Crystal	Case	Theory	Result
BP	(110) film, about 10 Å thick, with As for the outermost P	HSE06@PBE	computed smallest direct gap 2.457 eV
Ti3GaAl2	(001) film, film thickness ca. 14 Å, Miller indices {101} in the underlying tetragonal lattice, Sn substitution at the outermost Al positions	DFT-PBE	density of states within about 0.2 eV of the Fermi level 0.875 states/eV per atom